Simulation summary

crystal	case	functional	remark	adsorption energy (negative if bound) [eV]
(2,4-dimethylpentadienyl)(ethylcyclopentadienyl)ruthenium adsorbed on amorphous SiO2 with 4.1 OH per nm²	coverage 0.69 per nm², intact	r²SCAN+rVV10	this method missed its lab check; one small patch, and a learned potential made the glass; the surface is metastable, as it has a lower form	-1.25
CH4 adsorbed on Si(100)-(2×1), with one NH2 and one H on each dimer, and every NH2 on the same side of the row	coverage 0.85 per nm², intact	HSE06-D3//r²SCAN+rVV10	not checked against measurements	-0.15
NEt3 adsorbed on amorphous HfO2 with 6.7 OH per nm²	molecular adsorption, coverage 0.84 nm⁻²	RPBE-D3//r²SCAN+rVV10	not checked against measurements; one small patch, and a learned potential made the glass	-1.03